Simulation summary

With GGA-PBEsol, we obtain for NiAs-type SnCu (P6_3/mmc) a ρ_0λ within the basal plane of 8.404 10⁻¹⁶ Ω m² and a (ρλ)_c of 9.985 10⁻¹⁶ Ω m².
Calculations on hexagonal Ru3Cu (P-6m2) with GGA-PBEsol yield a ρ_0λ within the basal plane of 5.472 10⁻¹⁶ Ω m² and a (ρλ)_c of 9.489 10⁻¹⁶ Ω m².
Calculations on hexagonal RuMo (P-6m2) (lattice parameters set to RuIr values) with GGA-PBEsol yield a ρ_0λ within the basal plane of 5.055 10⁻¹⁶ Ω m² and a (ρλ)_c of 6.542 10⁻¹⁶ Ω m².
With GGA-PBE, we obtain for white tin (Sn) a ρ_0λ within the basal plane of 7.909 10⁻¹⁶ Ω m² and a (ρλ)_c of 9.652 10⁻¹⁶ Ω m².
With PBE+D3(BJ), we obtain for TaTe2 (R3m) a ρ_0λ within the basal plane of 13.54 10⁻¹⁶ Ω m² and a (ρλ)_c of 84.84 10⁻¹⁶ Ω m².
With GGA-PBE, we obtain for hcp Cd (P6_3/mmc) a ρ_0λ within the basal plane of 11.06 10⁻¹⁶ Ω m² and a (ρλ)_c of 10.16 10⁻¹⁶ Ω m².
With vdW-DF2, we obtain for CuAu-type NaBi a ρ_0λ within the basal plane of 10.48 10⁻¹⁶ Ω m² and a (ρλ)_c of 27.38 10⁻¹⁶ Ω m².
With GGA-PBEsol, we obtain for rhombohedral HfTiN2 (R3m) a ρ_0λ within the basal plane of 12.88 10⁻¹⁶ Ω m² and a (ρλ)_c of 12.43 10⁻¹⁶ Ω m².
With GGA-PBEsol, we obtain for tetragonal Ti2VC3 (I4/mmm) a ρ_0λ within the basal plane of 11.90 10⁻¹⁶ Ω m², a (ρλ)_c of 11.35 10⁻¹⁶ Ω m², a Poisson's ratio (Voigt–Reuss–Hill average) of 0.211, a longitudinal wave velocity of the polycrystalline aggregate of 10.21 km/s, a transverse acoustic velocity v_T in polycrystalline form of 6.180 km/s and a Debye temperature from elastic constants of 960.6 K.
With GGA-PBEsol, we obtain for tetragonal W2Ta (I4/mmm) a ρ_0λ within the basal plane of 9.200 10⁻¹⁶ Ω m² and a (ρλ)_c of 10.77 10⁻¹⁶ Ω m².
With GGA-PBE, we obtain for hexagonal VB2 a ρ_0λ within the basal plane of 7.783 10⁻¹⁶ Ω m² and a (ρλ)_c of 6.338 10⁻¹⁶ Ω m².
Calculations on IrRhAl2 (P4/mmm) with GGA-PBEsol yield a ρ_0λ within the basal plane of 16.54 10⁻¹⁶ Ω m², a (ρλ)_c of 20.14 10⁻¹⁶ Ω m², a shear modulus (VRH average) of 103.6 GPa, an aggregate Young's modulus Y (VRH) of 270.4 GPa, an elastic stiffness c11 of 387.2 GPa and an elastic stiffness c12 of 124.8 GPa.
With PBE+D3(BJ), we obtain for RhTe2 (P-3m1) (on the lattice of NiTe2) a ρ_0λ within the basal plane of 9.545 10⁻¹⁶ Ω m² and a (ρλ)_c of 13.97 10⁻¹⁶ Ω m².
With GGA-PBEsol, we obtain for trigonal MoRhIr2 (P3m1) a ρ_0λ within the basal plane of 5.920 10⁻¹⁶ Ω m² and a (ρλ)_c of 8.595 10⁻¹⁶ Ω m².
Calculations on trigonal TaWN (P3m1) (lattice parameters set to TaWC values) with GGA-PBE yield a ρ_0λ within the basal plane of 7.152 10⁻¹⁶ Ω m² and a (ρλ)_c of 5.616 10⁻¹⁶ Ω m².
With PBE+D3(BJ), we obtain for PdSTe (P3m1) (on the lattice of HfSTe) a ρ_0λ within the basal plane of 66.95 10⁻¹⁶ Ω m² and a (ρλ)_c of 48.57 10⁻¹⁶ Ω m².